Calculated properties

r2SCAN+SOC run on PtSbAs (100) surface (P21/c), 12.5 Å thick film (remark: doubtful: it includes the strain energy of another functional's geometry) finished: γ_surf = 0.87 J/m^2
PBEsol run on strontium calcium chromium oxide SrCaCr2O8 (I-4m2) finished: lowest zone-center optical phonon frequency (negative if imaginary) = 51.37 cm^-1
SevenNet-0 (machine-learned potential) run on Au-Cu compound Au3Cu (R-3m) finished: heat of formation = 0.00 eV/atom; vs measured: Au3Cu (phase not stated): formation enthalpy -16.1 kJ/mol, or -0.0417 eV/atom (298 K)
LDA run on InGa2AsSb2 (P3m1), Sn at the Sb position (Sn_Sb) (next to 1 Ga and 3 In), 1 in every 8 substituted finished: density of states within about 0.4 eV of the Fermi energy = 0.130 states/eV per atom
r2SCAN run on lead selenide PbSe (P-3m1), neutral Pb vacancy defect (Vac_Pb), 36 atoms per supercell finished: average outward relaxation of the first-neighbor shell around the defect = 0.122 Å, maximum change in position of a host atom = 0.360 Å
MS0 run on Pt2Si (P31m) finished: density of states within about 0.4 eV of the Fermi energy = 0.187 states/eV per atom
r2SCAN+D3(BJ) run on tantalum tin sulfide TaSn3S8 (P2/m), Se at the S position (Se_S) (site 1 of 4), 1 in every 16 substituted finished: substitution energy = 0.28 eV
LDA run on BaCuSeF (P4/nmm) finished: calculated widest band gap in the vicinity of the Fermi level = 1.313 eV, calculated HOMO-LUMO gap = 1.313 eV; vs measured: band gap 3.0 eV (298 K, bulk sample, undoped)
GAM run on CsKSb3 (Fmmm), neutral Sb vacancy (8-fold site), 30-atom cell, from the pure elements finished: formation enthalpy = 1.04 eV
r2SCAN run on Ta-Ti-Ru compound TaTi3Ru4 (Im-3m) finished: density = 10.22 g cm⁻³, average nearest-neighbor distance ⟨d_NN⟩ = 2.679 Å, cell parameter a = 6.187 Å, average nearest-neighbor distance around Ti (CN = 8) = 2.679 Å, average nearest-neighbor distance around Ta (CN = 8) = 2.679 Å
r2SCAN run on Cu2SiTe3 (Cc) finished: calculated minimum direct band gap = 0.500 eV
r2SCAN run on Ba-Sr-Au compound BaSr2Au6, thin (10-10)-oriented layer, ~7 Å slab cut parallel to {11-20} of the hexagonal parent structure, with Ag occupying the outermost Au sites finished: density of states within about 0.2 eV of the Fermi energy = 0.302 states/eV per atom